First-principles data

With HSE, we obtain for CuAu3Te2 [R-3m, No. 166] a computed least direct gap of 1.75 eV, a computed band gap with spin-orbit coupling of 1.26 eV and a computed least direct gap with spin-orbit coupling of 1.46 eV. With GW (G₀W₀@r2SCAN), we obtain for Sr3Ga4O9 [P-1, No. 2] a computed least direct gap of 5.59 eV, a quasiparticle weight at valence top of 0.77, a quasiparticle weight at conduction bottom of 0.85, a computed band gap with spin-orbit coupling of 5.53 eV and a computed least direct gap with spin-orbit coupling of 5.59 eV. Measurements on Se0.5Te0.5 (alloy, P3121) find an optical gap of 0.75 eV (approximate, nominal composition, optical absorption). With r2SCAN+rVV10, we obtain for TeSe [Fddd, No. 70] a computed least direct gap of 0.76 eV and a computed band gap with spin-orbit coupling of 0.58 eV. Calculations on CaCO3 (calcium carbonate) [P-1, No. 2] with HSE yield a computed least direct gap of 7.04 eV and a computed band gap with spin-orbit coupling of 6.82 eV.